Calculated properties

Formula, Space group, Theory, L* value, a* value, CIE b*, CIELAB chroma
orthorhombic Ca3InAl, Cmcm, DFT (r2SCAN), 81, 4, 7, 8